Computed values

At the DFT-r2SCAN level, Mg3CAs [Pm-3m] shows an atomic volume of 16.2 Å³/atom. According to r²SCAN+rVV10, HfZrBCl2 [P3m1] has a width of the hyperbolic energy window of 0.94 eV, a chroma √(a*² + b*²) of 22, a color coordinate L* of 62, an a* value of 2, a CIELAB b* of 22 and a smallest principal value of ħω_p of 0.50 eV. According to DFT-HSE06, PbTeO3 [P21/m] has a calculated E_g^dir of 3.20 eV. At the anisotropic Eliashberg theory in r²SCAN level, Zr2Be2SiB [Pmmn] shows a superconducting transition temperature from anisotropic Eliashberg theory with the r2SCAN functional of 0.0 K.